Computed values

Co3Ge4 (C2/m) by DFT (r2SCAN) -> V/N 14.0 Å3/atom
Sm4Cd2PdPtO12 (P-1) by DFT (r2SCAN) -> crystal density 8.48 g cm⁻³, E_hull (compound itself excluded from the hull) 16 meV per atom